DFT results

CoCd4Po5 (I-4); r2SCAN+rVV10; electron effective mass: 0.09 m_e